Calculated properties

We ran the learned potential PET-OMATPES, at its own relaxed structure and not DFT's on K4V5O14 (C2) and found that its equilibrium volume predicted by a machine-learned interatomic potential is 16.22 Å3/atom, its E_f (MLIP energies, MLIP-relaxed geometries) is -2.493 eV/atom and its machine-learned force field energy above the hull of competing phases at MLFF-optimised geometries is 27 meV/atom.
We ran DFT (PBE) on Cs3LuBr6 (R-3c, #167) and found that its average volume per atom is 47 Å3/atom.
We ran r2SCAN+U on LiFe2F6 (P21) and found that its magnetization M is 0.0 μB per atom.
We ran hybrid DFT (HSE06) on Na2MgSi (P6_3/mmc, #194) and found that its theoretical direct band gap is 0.59 eV.
When PbHfF6 (P2_1/m, #11) is calculated with DFT (r2SCAN), the formation energy per atom is -3.5 eV/atom.
We ran r2SCAN+U on Fe3CrO6 (Cmc2_1, #36) and found that its formation energy per atom is -1.8 eV/atom.
When Ba2TaO3N (Cmcm, #63) is calculated with DFT (r2SCAN) (remark: without LO-TO splitting), the highest optical phonon frequency at Γ is 929 cm⁻¹.
When Cu3Si2O7 (P-3m1, #164) is calculated with r2SCAN+D4, the ρ is 3.59 g/cm^3 and the energy relative to competing phases is 173 meV/atom.
We ran r2SCAN+rVV10 on NaAgTe (Pnma, #62) and found that its ρ is 5.80 g/cm^3, its energy relative to competing phases is -44 meV/atom and its cohesive energy is 2.90 eV/atom.
When VMoS4 (P-6m2) is calculated with r2SCAN+rVV10 (remark: the magnetic order is undecided), the magnetization M is 0.2 μB per atom.
We ran DFT (r2SCAN) on La2MgN (Cmcm, #63) and found that its ρ is 5.21 g/cm^3, its cohesive energy is 4.40 eV/atom and its electronic DOS g(EF) is 0.59 per eV per atom.
When MnTcBr2Cl4 (C2, #5) is calculated with r2SCAN+U, the magnetization M is 0.0 μB per atom.
When SrYMnFeO6 (Pc, #7) is calculated with r2SCAN+U, the formation energy per atom is -2.7 eV/atom.
When RbAg2VSe4 (Pma2, #28) is calculated with r2SCAN+rVV10, the average volume per atom is 30 Å3/atom.
We ran DFT (PBE) on LiTlTe2 (I-42d) and found that its theoretical direct band gap is 0.68 eV.
We ran DFT (r2SCAN) on Ti3Mo2Mn10Al5 (C2/m, #12) and found that its largest local moment is 3.17 μ_B, its saturation magnetization is 0.97 T and its abs(P(EF)) is 8 %.
We ran DFT (r2SCAN) on Ti2MoGe6 (C222, #21) and found that its theoretical bandgap energy is 0.0 eV.
When K2H2S3O11 (C2, #5) is calculated with r2SCAN+rVV10, the formation energy per atom is -1.6 eV/atom.
We ran DFT (r2SCAN) on KRh(CN)2 (Cmcm) and found that its formation energy per atom is -0.2 eV/atom.
We ran DFT (r2SCAN) on BaTiF5 (P2_12_12_1, #19) and found that its magnetization M is 0.0 μB per atom.
We ran hybrid DFT (HSE06) on KMn4AsSe3 (Pm, #6) and found that its formation energy per atom is -0.9 eV/atom.
We ran DFT (r2SCAN) on SrMn3O6 (P-31m, #162) and found that its theoretical bandgap energy is 0.6 eV.
We ran DFT (r2SCAN) on CaPtBe2 (R-3m, #166) and found that its bulk modulus B0 is 93 GPa.
We ran DFT (r2SCAN) on Ce2GdAs2 (R-3m, #166) and found that its formation energy per atom is -1.3 eV/atom.
We ran r2SCAN+U on GdAgTiO4 (Pnma, #62) (remark: the magnetic order is undecided) and found that its largest local moment is 6.84 μ_B, its saturation magnetization is 0.00 T and its min(E_non-FM) − EFM is 0.0 meV per magnetic atom.
We ran r2SCAN+rVV10 on Rb2ZrSe6 (P3, #143) and found that its ρ is 4.72 g/cm^3, its energy relative to competing phases is 143 meV/atom and its cohesive energy is 3.62 eV/atom.
When Tl2PbHgSe4 (I-42m, #121) is calculated with hybrid DFT (HSE06), the theoretical bandgap energy is 0.3 eV.
We ran DFT (PBE) on GdY3S6 (R3, #146) and found that its average volume per atom is 26 Å3/atom.
When Na2PdH3 (Cmmm) is calculated with hybrid DFT (HSE06), the theoretical bandgap energy is 2.2 eV.
When UReOs (Cmcm, #63) is calculated with DFT (r2SCAN), the formation energy per atom is -0.1 eV/atom.
We ran DFT (r2SCAN) on GaAlTe5 (I-4, #82) and found that its ρ is 5.28 g/cm^3, its energy relative to competing phases is 4 meV/atom and its cohesive energy is 2.89 eV/atom.
When LaRhTe (P6_3mc, #186) is calculated with r2SCANh, the formation energy per atom is -1.4 eV/atom.